{"compound": "adsorbate-free Ta(110)", "system": "Xe atom (no bond to the surface) of reacted XeF2 (split into Xe (with no bond to the surface) and 2 × F (on Ta)), 0.81 nm⁻² coverage", "method": "RPBE ΔSCF on r2SCAN+rVV10 geometries", "remark": "not checked against measurements; other products may be lower", "shift in Xe 3d5/2 core ionisation energy (binding energy plus adsorbate-free surface work function) relative to xenon attached to 2 F in XeF₂ gas [eV]": -4.40}